DFT results

compound  space group  theory  result
orthorhombic PdGe<sub>4</sub>  Ccce  r2SCAN meta-GGA  mean Pd Bader volume 17.7 Å³; mean Ge Bader volume 17.9 Å³
RuCoMg₂Ge₂  Ibam, No. 72  r2SCAN meta-GGA  maximum spin moment within an atomic sphere 0.53 μ_B
Ca2Mg2Zn  R-3m  r2SCAN meta-GGA  calcium 3d density of states at the Fermi energy per eV per calcium atom 0.72; zinc 3d density of states at the Fermi energy per eV per zinc atom 0.005
Cr3Si4  I4/mmm  r2SCAN meta-GGA  mean Cr Bader volume 10.4 Å³; mean Si Bader volume 12.5 Å³
MnBi₂CeO₆  R3, No. 146  HSE06 hybrid DFT  largest magnitude of the magnetisation integrated over one Mn-centred atomic sphere 4.24 μ_B
RbLuS2  R-3m  r2SCAN+rVV10  density of states effective mass for electrons 1.3 m₀; N<sub>c</sub> at room temperature 3.6e+19 per cm³; energy difference between the first and second conduction bands 2.45 eV; hole eff. mass 0.80 m₀; density-of-states mass m<sub>d</sub>* for holes 1.7 m₀; hole effective density of states (Nv) at room temperature 5.5e+19 per cm³
GeTa(PO4)3  R3c  r2SCAN meta-GGA  conduction-band effective mass 3.10 m₀
orthorhombic MgV<sub>2</sub>O<sub>4</sub>  Pbcm  HSE06 hybrid DFT  theoretical smallest direct gap 2.73 eV
orthorhombic Cr<sub>2</sub>GeN  Cmcm  r2SCAN meta-GGA  E<sub>f</sub> -0.35 eV/atom
AlSeI  Pca21  r2SCAN+rVV10  density-of-states mass m<sub>d</sub>* for holes 5.1 m₀; hole effective density of states (Nv) at room temperature 2.9e+20 per cm³; valence-band separation E<sub>v1</sub> − E<sub>v2</sub> 0.00 eV
monoclinic Pd<sub>8</sub>SbSe<sub>2</sub>  C2/m  r2SCAN meta-GGA  mean atomic volume 16.3 Å³/atom
La5Co2Al2  Pbam  r2SCAN meta-GGA  mean atomic volume 25.6 Å³/atom
cubic TiNb<sub>2</sub>Mo  Fm-3m  r2SCAN meta-GGA  net magnetic moment μ 0.00 Bohr magnetons per atom
monoclinic Na<sub>2</sub>Li<sub>2</sub>NiTeO<sub>6</sub>  C2  r2SCAN+U  VB1–VB2 splitting in the spin channel of the VBM 0.07 eV
hexagonal La<sub>3</sub>Rh<sub>2</sub>Ga<sub>3</sub>  P-62m  r2SCAN meta-GGA  average Bader charge of La 1.43 e; average Bader charge of Rh -1.27 e; average Bader charge of Ga -0.59 e
tetragonal Zr<sub>4</sub>NiZn  I422  r2SCAN meta-GGA  ε<sub>2</sub>^inter(3 eV) 14; ε<sub>2</sub>^inter(5 eV) 7.4